First-principles data

Q: What does r2SCAN meta-GGA give for La3Ni2Rh6Pt (R-3m)?
A: The 400–700 nm absorption cross section per volume of a sphere in water in the small-particle limit is 13 μm²/μm³ and the 700–1350 nm absorption cross section per volume of a sphere in water in the small-particle limit is 3.2 μm²/μm³.